Simulation summary

With r2SCAN, we obtain for Sr(N3)2 (space group Fddd, #70) a density of 2.73 g/cm³, an energy above competing phases of 60 meV/atom and a cohesive energy of 4.59 eV/atom. In experiments on it, the density is 2.73 g/cm³.